First-principles data

With PBE, we obtain for cubic Li$_3$Ga (Pm-3m) a magnetization M of 0.0 μB per atom. Calculations on trigonal KAg$_3$Se$_2$ (P-3m1) with r²SCAN yield a magnetization M of 0.0 μB per atom. Calculations on tetragonal Sr$_3$TiNb$_4$O$_{15}$ (P4bm) with r²SCAN yield a magnetization M of 0.0 μB per atom. Calculations on tetragonal TiCuH (P4/nmm) with r²SCAN yield a magnetization M of 0.0 μB per atom. Calculations on tetragonal AlSbO$_4$ (I4$_1$md) with r²SCAN yield a magnetization M of 0.0 μB per atom. Calculations on orthorhombic ScO(HCO$_2$) (Pmm2) with r²SCAN yield a magnetization M of 0.0 μB per atom. With r2SCAN+rVV10, we obtain for tetragonal Li$_4$S (I4$_1$/amd) a magnetization M of 0.0 μB per atom. Calculations on orthorhombic HgO (Cmcm) with r2SCAN+rVV10 yield a magnetization M of 0.0 μB per atom. With PBEsol, we obtain for tetragonal Mg$_2$Rh (I4/mmm) a magnetization M of 0.0 μB per atom. Calculations on orthorhombic TiHCl (Pmmn) with rev-vdW-DF2 yield a magnetization M of 0.0 μB per atom. Calculations on orthorhombic NiGe with r²SCAN yield a magnetization M of 0.0 μB per atom. Calculations on tetragonal SrBiO$_2$Cl (P4/mmm) with r2SCAN+rVV10 yield a magnetization M of 0.0 μB per atom. Calculations on K2In2Al3F13 (P-1) with r2SCAN+rVV10 yield a magnetization M of 0.0 μB per atom. With PBEsol, we obtain for cubic Ti$_3$ZnN (Pm-3m) a magnetization M of 0.0 μB per atom. With r²SCAN, we obtain for tetragonal Zr$_2$Pt (I4/mmm) a magnetization M of 0.0 μB per atom. With r2SCAN+rVV10, we obtain for orthorhombic LiAuSe (Fddd) a magnetization M of 0.0 μB per atom. With r²SCAN, we obtain for monoclinic Ba$_2$BP$_2$ (C2/m) a magnetization M of 0.0 μB per atom. Calculations on CsPbH (R-3m) with r²SCAN yield a magnetization M of 0.0 μB per atom. Calculations on rhombohedral Li$_7$BiO$_6$ (R3) with r²SCAN yield a magnetization M of 0.0 μB per atom. With r²SCAN, we obtain for orthorhombic Na$_2$AuSb (Cmcm) a magnetization M of 0.0 μB per atom. Calculations on trigonal NaSn$_2$As$_3$ (P-3m1) with r²SCAN yield a magnetization M of 0.0 μB per atom. Calculations on nevskite (BiSe) (P-3m1) with r²SCAN yield a magnetization M of 0.0 μB per atom. Calculations on tetragonal Fe$_2$Al (I4/mmm) with r²SCAN yield a magnetization M of 1.6 μB per atom. Calculations on orthorhombic VRuAs (Pnma) with r²SCAN yield a magnetization M of 0.0 μB per atom.